Computed values

Compound, System, Theory, Remark, Quadrupole coupling C_Q of ⁷¹Ga [MHz], Field-gradient asymmetry η
amorphous In-Ga oxide (In:Ga = 1:5), "Ga atom (neighbours O at 1.81, 1.82, 1.89 and 1.95 Å; nearest metal In at 3.16 Å; 2.56 Å from the defect) at interstitial H (charge +1; as a hydroxyl; nearest metals Ga at 2.4 Å, Ga at 2.5 Å, Ga at 2.6 Å, In at 2.8 Å and Ga at 2.8 Å)", LAK on r2SCAN geometries, such values missed their lab check; a learned potential made the glass, -26.6, 0.76